{"compound": "GaAlP2", "space_group": "R3m", "system": "Ge substituting for P (next to 1 Al and 3 Ga), under +4.5% of biaxial strain in the (0001) plane ({111} on the underlying cubic axes), 1 in 14", "method": "DFT-r2SCAN", "total magnetization of the cell [μ_B]": 0.926, "largest atomic spin magnetic moment [μ_B]": 0.100}
{"compound": "Co5NaO3F5", "space_group": "Cm", "system": "neutral vacancy on the O sublattice (site 3 of 3), 28 atoms per supercell", "method": "DFT-r2SCAN", "remark": "not the ground state", "total magnetization of the cell [μ_B]": 28.04, "largest atomic spin magnetic moment [μ_B]": 2.541}
{"compound": "Sc2AlN3", "space_group": "I4/mmm", "system": "neutral Sc vacancy, 30-atom cell", "method": "DFT-PBE", "remark": "doubtful: the moment doesn't fit the electron count, so bands are partly filled on this k-mesh", "total magnetization of the cell [μ_B]": 0.530, "largest atomic spin magnetic moment [μ_B]": 0.081}
{"compound": "beta-indium monoselenide", "system": "neutral vacancy on the In sublattice, 32 atoms per supercell", "method": "DFT-HSE06", "remark": "doubtful", "total magnetization of the cell [μ_B]": 0.500, "largest atomic spin magnetic moment [μ_B]": 0.035}
{"compound": "BiSb3Te6", "space_group": "Cm", "system": "Si at the Sb position (site 3 of 3), substitution level 1/9", "method": "RPBE+D3", "remark": "doubtful", "total magnetization of the cell [μ_B]": 0.001, "largest atomic spin magnetic moment [μ_B]": 0.000}
{"compound": "Ti2ZrPb3O9", "space_group": "P4mm", "system": "neutral vacancy on the O sublattice (site 6 of 6), 30 atoms per supercell", "method": "vdW-DF-cx", "total magnetization of the cell [μ_B]": 0.051, "largest atomic spin magnetic moment [μ_B]": 0.030}
{"compound": "double perovskite barium magnesium tungstate", "system": "neutral vacancy on the Ba sublattice, 30 atoms per supercell", "method": "BLYP", "total magnetization of the cell [μ_B]": 2, "largest atomic spin magnetic moment [μ_B]": 0.227}
{"compound": "Sc2InN3", "space_group": "Immm", "system": "neutral Sc vacancy, 30-atom cell", "method": "AM05", "remark": "doubtful: the moment doesn't fit the electron count, so bands are partly filled on this k-mesh", "total magnetization of the cell [μ_B]": 1.523, "largest atomic spin magnetic moment [μ_B]": 0.171}
{"compound": "SnZnCdO4", "space_group": "Imma", "system": "neutral vacancy on the Zn sublattice, 28 atoms per supercell", "method": "DFT-PBEsol", "total magnetization of the cell [μ_B]": 1.999, "largest atomic spin magnetic moment [μ_B]": 0.294}
{"compound": "GeBi2Te4", "system": "Pb at the Bi position in a sheet, in-plane biaxial strain ε = +1%, substitution fraction 1/8", "method": "DFT-HSE06", "remark": "doubtful", "total magnetization of the cell [μ_B]": 0.500, "largest atomic spin magnetic moment [μ_B]": 0.034}
{"compound": "KNbO3", "space_group": "Amm2", "system": "neutral K vacancy, 30-atom cell", "method": "optB88-vdW", "remark": "doubtful", "total magnetization of the cell [μ_B]": 0.279, "largest atomic spin magnetic moment [μ_B]": 0.025}
{"compound": "Mg3Cd2ZnSe6", "space_group": "Cm", "system": "P substituting for Se (site 5 of 6), 8.33% P", "method": "DFT-PBEsol", "remark": "doubtful", "total magnetization of the cell [μ_B]": 0.333, "largest atomic spin magnetic moment [μ_B]": 0.101}